La3YSc2Se3S3 in Cm, no. 8 by r²SCAN => average nearest-neighbor distance at the 6-coordinate Sc site 2.724 angstrom
Sc4CSeS2 in P2/m, no. 10 by r²SCAN => average nearest-neighbor distance at the 6-coordinate Sc site 2.591 angstrom
BiIn2ScTe6 in Cm by r²SCAN+D3(BJ) => average nearest-neighbor distance at the 6-coordinate Sc site 2.967 angstrom
Sc4SiSeS2 in P2/m, no. 10 by r²SCAN => average nearest-neighbor distance at the 6-coordinate Sc site 2.675 angstrom
SrSc2O4 (strontium scandate) in P21/m, no. 11 by GGA-PBEsol => average nearest-neighbor distance at the 6-coordinate Sc site 2.107 angstrom
La3YSc4S12 in Pm, no. 6 by r²SCAN => average nearest-neighbor distance at the 6-coordinate Sc site 2.566 angstrom
ScSb3SeTe5 in Pm, no. 6 by r²SCAN+D3(BJ) => average nearest-neighbor distance at the 6-coordinate Sc site 2.914 angstrom
ScSb3STe5 in Pm, no. 6 by r²SCAN+D3(BJ) => average nearest-neighbor distance at the 6-coordinate Sc site 2.861 angstrom
Bi2ScO4F in C2/m, no. 12 by r²SCAN => average nearest-neighbor distance at the 6-coordinate Sc site 2.161 angstrom
ordered Sc2Se1.5Te1.5 in Cm, no. 8 by HSE06+D3 => average nearest-neighbor distance at the 6-coordinate Sc site 2.810 angstrom
ScVO4 (scandium vanadate) in P2/c, no. 13 by HSE => average nearest-neighbor distance at the 6-coordinate Sc site 2.191 angstrom
Sc2Hf2O7 in C2/m, no. 12 by HSE => average nearest-neighbor distance at the 6-coordinate Sc site 2.163 angstrom